Computed values

At the r²SCAN+rVV10//rev-vdW-DF2 level, the reaction AlH3(N(CH3)3)* → AlH2(N(CH3)3)* + H* on Mo(110) precovered with 5.3 Br per nm² (1.12 nm² cell) (remark: the same calculation in rev-vdW-DF2 missed its lab check on clean surfaces' barriers; the layer rearranges into a higher form than its reference, and a lower one may exist; it may split as it lands) shows a forward activation barrier from the adsorbed reactant of 0.20 eV.
According to optB88-vdW//rev-vdW-DF2, the loss of one H atom from adsorbed Ir(CH2CHCH2) to the Ir(211) surface, leaving Ir(CH2CCH2)* and H* (remark: the same calculation in rev-vdW-DF2 missed its lab check) has a forward activation barrier from the adsorbed reactant of 0.79 eV.
According to optB88-vdW//rev-vdW-DF2, the reaction CoCl* → Co* + Cl* on Co/Si-terminated CoSi(100) precovered with 15.4 Si per nm² (surface cell area 1.17 nm²) (remark: the same calculation in rev-vdW-DF2 missed its lab check on clean surfaces' barriers; the surface itself rearranges; the layer rearranges into a higher form than its reference, and a lower one may exist; the top lies below the separated reactants or products) has a forward activation barrier from the adsorbed reactant of -0.06 eV, a transition-state energy relative to the separately adsorbed products of 1.22 eV and a transition-state energy relative to that on the clean surface, both referenced to the gas phase of -1.27 eV.
According to r²SCAN+rVV10//rev-vdW-DF2, the decomposition of surface-bound CH3CH2OH to surface-bound CH3CH2O and H on Rh(111) with 6.0 coadsorbed Cl atoms per nm² (surface cell area 1.01 nm²) (remark: the same calculation in rev-vdW-DF2 missed its lab check on clean surfaces' barriers; the slab's lower magnetic state isn't used) has a forward activation barrier from the adsorbed reactant of 1.18 eV, a transition-state energy relative to the separately adsorbed products of 0.79 eV and a transition-state energy relative to that on the clean surface, both referenced to the gas phase of 0.23 eV.